We ran HSE06 on a neutral Mo monovacancy (VMo) in MoNi₃ in Pm3̄n (simulation box of 32 atoms) and found that its theoretical ε(lowest unoccupied) − ε(highest occupied) is 0.000 eV.